formula, system, functional, a_iso(¹⁴N) [MHz], nitrogen-14 anisotropic hyperfine parameter (A∥ − a)/2 [MHz], e²Qq/h (¹⁴N) [MHz], nuclear quadrupole coupling asymmetry η, Voronoi atomic spin population ρ [electrons], atomic s spin population ρs (PAW sphere) [electrons]
wurtzite aluminum nitride, "Al-site Zn neighboring Al-site Y, charge +1, spin 1, about C1 symmetry, nucleus: N with 3 Al at 1.91 Å and 1 Zn at 2.19 Å, 3.31 Å from the atom with the most spin", HSE, 7.75, 14.1, 5.37, 0.03, 0.588, 0.013